Computed values

r2SCAN predicts that La3RuSn (P-1) has a mean Bader basin volume V_Bader of La of 27.1 Å^3, a mean Bader basin volume V_Bader of Ru of 25.6 Å^3 and a mean Bader basin volume V_Bader of Sn of 41.0 Å^3.
r2SCAN predicts that Ca3LaSi8 (calcium lanthanum silicide) (P-4m2, #115) has a mean Bader basin volume V_Bader of Ca of 14.0 Å^3, a mean Bader basin volume V_Bader of La of 22.1 Å^3 and a mean Bader basin volume V_Bader of Si of 23.4 Å^3.
r2SCAN gives BaCoAl4Si2 (barium cobalt aluminum silicide) (P4/mmm, #123) a mean Bader basin volume V_Bader of Ba of 23.4 Å^3, a mean Bader basin volume V_Bader of Co of 30.3 Å^3, a mean Bader basin volume V_Bader of Al of 9.4 Å^3 and a mean Bader basin volume V_Bader of Si of 27.6 Å^3.
r2SCAN predicts that full-Heusler YPd2Pb has a mean Bader basin volume V_Bader of Y of 14.5 Å^3, a mean Bader basin volume V_Bader of Pd of 21.2 Å^3 and a mean Bader basin volume V_Bader of Pb of 23.2 Å^3.
r2SCAN predicts that Au2NiAl intermetallic (P4mm, #99) has a mean Bader basin volume V_Bader of Au of 19.4 Å^3, a mean Bader basin volume V_Bader of Ni of 14.5 Å^3 and a mean Bader basin volume V_Bader of Al of 5.7 Å^3.
r2SCAN gives BaZn2Al2 intermetallic (I4/mmm, #139) a mean Bader basin volume V_Bader of Ba of 26.6 Å^3, a mean Bader basin volume V_Bader of Zn of 23.2 Å^3 and a mean Bader basin volume V_Bader of Al of 20.5 Å^3.
r2SCAN+rVV10 gives C6H6AsBrO3 (P2_1/c, #14) a mean Bader basin volume V_Bader of C of 11.1 Å^3, a mean Bader basin volume V_Bader of H of 4.5 Å^3, a mean Bader basin volume V_Bader of As of 9.0 Å^3, a mean Bader basin volume V_Bader of O of 17.5 Å^3 and a mean Bader basin volume V_Bader of Br of 35.1 Å^3.
r2SCAN gives HfNi2Cu intermetallic (I4/mmm, #139) a mean Bader basin volume V_Bader of Hf of 12.4 Å^3, a mean Bader basin volume V_Bader of Ni of 13.4 Å^3 and a mean Bader basin volume V_Bader of Cu of 12.8 Å^3.